formula, space group, case, method, result
CaMn2As2, P-3m1, -, AM05, largest atomic spin magnetic moment 3.736 μ_B
tetragonal ZrIn₂(001) surface, I4₁/amd, 20.3 Å film, PBEsol, work function 3.88 eV